crystal; system; method; remark; result
(0001) surface of β-Si₃N₄ with 6.0 NH₂ nm⁻² and 6.0 NH nm⁻²; etch step (*N)2(*NH)Si(NH2) + HF(g) → (*N)2(*NH)SiF + NH3(g) (HF replacing NH2), 1.50 nm² cell; r2SCAN+rVV10; not checked against measurements; "adsorption energy E_ads prior to reaction, with negative values for exothermic adsorption -0.80 eV; ΔE_rxn (separated reactants → separated products) -1.04 eV; reaction energy with products still adsorbed, relative to the separated reactants -1.35 eV; desorption energy of the volatile product 0.31 eV"
the gas-phase dissociative electron attachment e⁻ + MoCl4(NH2) → MoCl3(NH2) + Cl⁻; -; PBE0-D3(BJ)//ωB97X-D3(BJ); not checked against measurements; thermochemical reaction threshold ΔE(0 K) -1.02 eV
the gas-phase ion-pair formation e⁻ + CuF(NH2) → CuF⁺ + NH2⁻ + e⁻; -; B2GP-PLYP-D3(BJ)//ωB97X-D3(BJ); not checked against measurements; thermochemical reaction threshold ΔE(0 K) 12.14 eV
bare w-ZnO(101̄0); "C atom (in C4H12HfN2; bonded to 3 H and N; C-N 1.47 Å; one of 3 alike) of the adsorbed product of the step Hf(NMe2)3* → Hf(NMe2)2* + NMe2* (earlier: Hf(NMe2)4 dissociates at its bond to NMe2), coverage 0.75 per nm²"; HSE06 ΔSCF on r2SCAN+rVV10 geometries; "not checked against measurements; the product may have lower forms"; C 1s BE shift from C attached to 3 H and one N in TDMAHf vapor -0.31 eV
dissociative electron capture by gaseous POF to give PO + F⁻; -; ωB97M-V//ωB97X-D3(BJ); not checked against measurements; thermochemical reaction threshold ΔE(0 K) 2.35 eV
surface reaction MoBr₄_ads + H_ads → MoBr₃_ads + HBr_ads on Si-terminated Mo₃Si(110); -; r2SCAN+rVV10//rev-vdW-DF2; "the same calculation in rev-vdW-DF2 missed its lab check; probably too high; only an estimate, as no saddle converged"; activation barrier with respect to the separately adsorbed reactants 1.28 eV
hydroxylated α-Al₂O₃(0001) (15.3 bridging OH/nm²); "band of the O-H stretch of OH bonded to two Al (the higher in wavenumber of 2 such; 2 modes per cell) at the reacting site before the step O-H* + HfCl4 → O-HfCl3* + HCl, 1.4 nm² cell"; r2SCAN+rVV10; -; "bond length averaged over the stretching bonds 0.957 Å; bond-parallel Cartesian force constant k_∥ between the two bonded atoms 51.1 eV/Å²"
2H-tungsten diselenide; cerium substitutional on tungsten; r2SCAN+rVV10; -; "net atomic charge of Ce from Bader analysis, defect charge state -1 1.52 e; net atomic charge of Ce from Bader analysis, defect charge state -2 1.49 e"